Calculated properties

a fit to the RPA's screening (on r2SCAN's bands) gives Ba4OF6 in P42/nmc an inverse screening length μ of 1.33 Å⁻¹.

Boltzmann equation in r2SCAN predicts that Ca2NdTaO6 in P21 (temperature: 300) has a r²SCAN-calculated mean κ_ph at 300 K of 2.16 W/m·K, a lowest principal lattice thermal conductivity at 300 K from the phonon Boltzmann equation with r2SCAN force constants of 2.07 W/m·K, a max-to-min anisotropy ratio of the phonon thermal conductivity at 300 K from r²SCAN BTE calculations of 1.08, an average phonon broadening relative to mode frequency at 300 K from the BTE with the r2SCAN functional of 3.87 % and a relative coherence contribution to the lattice thermal conductivity at 300 K (BTE, r2SCAN) of 25.55 %.